First-principles data

Crystal & Symmetry & System & Theory & Remark & Result \\
\hline
FePdNi₄ & C2/m, #12 & (110) surface, 6.4 Å thick film & r²SCAN & - & net magnetic moment μ 1.11 μB per atom \\
Pd₂AuCuSn₄ & - & thin film exposing the (10-10) face, roughly 11 Å in thickness, outermost Sn sites occupied by Sb & HISS+SOC & - & calculated band gap Eg 0.00 eV \\
Rb₂PdI₆ & I4/m, #87 & (101) surface, 19.0 Å thick film & PBEsol & - & E_vac − E_CBM 5.05 eV \\
PdNi₃Au₃In₃ & P3m1, #156 & neutral V_Au defect (next to 3 Au, 3 In and 5 Ni), calculated in a cell of 30 atoms & MS-B86bl & - & density of electronic states g(E) within roughly 0.4 eV on either side of the Fermi level 0.588 states/eV per atom \\
In₂Al₂PSbAs₂ & Cmm2, #35 & - & LDA & - & electron band mass 0.07 m_e \\
AgCl & R3m, #160 & S_Cl defect (site 2 of 4), 1 in every 16 substituted & r²SCAN & doubtful: the moment doesn't fit the electron count, so bands are partly filled on this k-mesh & M_tot per cell 0.778 μ_B; largest single-site spin moment (m_max) 0.234 μ_B \\
SrLaAgIn & F-43m & - & r²SCAN & - & heat of formation -0.42 eV per atom \\
SrPd₂As₃P & Imm2, #44 & - & r²SCAN & doubtful: the cell and its end members may not have kept one structure & E_mix (ref. SrPd₂P₄ and SrPd₂As₄, both I4/mmm) 14.33 meV per atom \\
MgV₂Rh₃ & P4/mmm, #123 & (101) surface, 10.9 Å thick film & SG4 & doubtful: it includes the strain energy of another functional's geometry & surface energy σ 2.30 J/m² \\
ordered Ba₂Si₀.₅Ge₀.₅ & R-3m, #166 & - & PBEsol & - & calculated HOMO-LUMO gap 0.000 eV \\
Ag₆Zn₆Sn & C2/m, #12 & neutral V_Zn defect (site 2 of 3), supercell size: 26 atoms, reference: pure elements & SCAN+rVV10 & doubtful: it includes the strain energy of another functional's geometry & defect formation enthalpy ΔHf 0.83 eV \\
OsRu₈As₆ & R-3, #148 & - & r²SCAN & - & heat of formation -0.06 eV per atom \\
CaO2 & Immm & (001) surface, 9.1 Å film & HSEsol & - & calculated band gap Eg 3.96 eV \\
Mn₂Cr₃GaS₈ & R-3m, #166 & - & PBEsol & - & largest single-site spin moment (m_max) 3.875 μ_B \\
MnPd5S & P4/mmm & Co substituting for Mn, 1 in 4 & PBEsol & - & substitutional energy 1.33 eV \\
Mg₃ZnSe₃Te & Pmm2, #25 & - & r²SCAN & - & electron band mass 0.20 m_e \\
FeCo2PtNi4 & Pmmm & neutral Ni vacancy (next to 4 Co, 4 Fe and 4 Ni), 32-atom cell, from the pure elements & AM05 & doubtful: it includes the strain energy of another functional's geometry & defect formation enthalpy ΔHf 2.58 eV \\
GeSeTe & P3m1, #156 & 2D sheet, layer count 3 & r2SCAN+D3(BJ) & - & cleaving energy 0.36 J/m² \\
Fe5Co6Al & - & (001) film, about 12 Å thick ({110} on the underlying cubic axes) & PBEsol+DMFT & - & maximum long-time d-shell magnetic moment in the paramagnetic phase 2.634 μ_B; maximum instantaneous local moment of a d shell 2.825 μ_B \\
BaMgO₂ & Pnma, #62 & - & sX-LDA & - & calculated smallest valence-to-conduction band gap at the same k-point 4.670 eV \\
HfZr₄C₄ & I4/m, #87 & (001) surface, 9.3 Å thick film & r2SCAN+SOC & doubtful: it includes the strain energy of another functional's geometry & surface energy σ 1.74 J/m² \\
ordered WTe₀.₇₅S₁.₂₅ & Pm, #6 & - & r2SCAN+D3(BJ) & - & density of electronic states g(E) within roughly 0.4 eV on either side of the Fermi level 0.222 states/eV per atom; E_mix (ref. WTe₂ and WS₂, both Pmn21) -14.08 meV per atom \\
ScRh2Si2 & I4/mmm & (100) surface, 3.9 Å film & r2SCAN+rVV10 & doubtful: it includes the strain energy of another functional's geometry & surface energy σ 2.23 J/m² \\
BaIrIn₂ & R3m, #160 & Sn_In defect (site 2 of 2), 1 in every 16 substituted & r²SCAN & - & density of electronic states g(E) within roughly 0.4 eV on either side of the Fermi level 0.515 states/eV per atom \\